r2SCAN gives Cu3AgI4 (P-43m) (remark: doubtful: it includes the strain energy of another functional's geometry) an E_form of -0.32 eV atom⁻¹.

PET-MAD-S 1.6+D3(BJ) (machine-learned potential) predicts that a sheet of Sb2SSeTe (R3m) (2 layers) has an energy of cleavage of 0.36 J m⁻².

WC gives AlGa3N4(010) (Cm) (4.8 Å thin film) a CBM depth below vacuum of 4.12 eV.

EAM (force field) gives L12 Fe3Ni(111) (Pm-3m) (4.0 Å thin film) a specific surface energy of 1.40 J m⁻².

PBE gives Cu2La(11-20) (P6/mmm) (6.4 Å thin film) a specific surface energy of 1.32 J m⁻².

WC predicts that tungsten phosphide(10-10) (P63mc) (7.8 Å thin film) has a work function of 4.76 eV.

PET-MAD-S 1.6 (machine-learned potential) predicts that Al2GaInN4 (P3m1) has an atomic volume of 11.9 A^3/atom.

PBEsol predicts that an O-for-N substitution (next to 2 Hf and 4 Zr) in HfN2Zr (C2/m) (dopant: O, 6.25%) has a N(E) within ~0.4 eV of E_F of 0.319 states/eV per atom.

LDA predicts that Cu5Ni(100) (C2/m) (4.1 Å thin film) has a N(E) within ~0.2 eV of E_F of 0.429 states/eV per atom.

PBEsol predicts that the (110) surface of ScInN2 (P4/mmm) (9.1 Å film) has a mean nearest-neighbor separation of 2.215 angstrom, a film thickness measured between the outermost atomic centers of 6.942 angstrom and a minimum interatomic distance of 2.143 angstrom.

Measurements on InSe (rhombohedral, R3m) find a smallest direct gap of 1.35 eV. LDA gives monoclinic indium monoselenide a theoretical direct band gap of 0.932 eV.

PBE+D3(BJ) predicts that a two-dimensional (2D) nanosheet of tungsten trisulphide (P4/ncc) (layer count 3) has a theoretical bandgap of 1.05 eV.

PBE predicts that the (110) surface of SnGeO4 (I41md) (7.0 Å film) has a specific surface energy of 0.82 J m⁻².

revPBE predicts that Co3Ge2Nb3Si (P-62m) (remark: doubtful: it includes the strain energy of another functional's geometry) has an E_form of -0.43 eV atom⁻¹.

HSE06 predicts that BiI4Li(110) (Imma) (6.3 Å thin film) has a valence band maximum below the vacuum level of 6.93 eV.

MACE-MPA-0 (machine-learned potential) gives Pb4Zr2HfTiO12 (Amm2) an E_form of -2.58 eV atom⁻¹.

LDA gives H4Li4Rh(001) (I4/m) (6.1 Å thin film) a theoretical bandgap of 0.00 eV.

PBEsol gives CdMg6O8Zn (Cm) an E_form of -2.33 eV atom⁻¹.

PBE predicts that a neutral S vacancy (site 3 of 3) in Cd3ZnS3Se (P3m1) (32-atom cell) has a theoretical widest gap in the density of states around E_F of 1.154 eV and a theoretical energy separation between the highest filled and lowest empty states of 1.154 eV.

LDA predicts that AlCu2InO4(010) (C2/m) (6.0 Å thin film) has a mean nearest-neighbor separation of 1.838 angstrom, a film thickness measured between the outermost atomic centers of 4.672 angstrom and a minimum interatomic distance of 1.751 angstrom.

MS2 gives AlNZr2 (P63/mmc) a N(E) within ~0.4 eV of E_F of 0.360 states/eV per atom.

RPBE predicts that Ag3C2NaO6 (P-3m1) has a theoretical bandgap of 0.89 eV.

PBEsol+U predicts that F3LiV (R3c) has a largest single-site spin moment (m_max) of 2.746 μ_B.

PBEsol predicts that Ge4Se3Sn2Te3 (Cm) has an alloy formation enthalpy from the Cm parent compounds SnGe2Te3 and SnGe2Se3 of 11.28 meV atom⁻¹.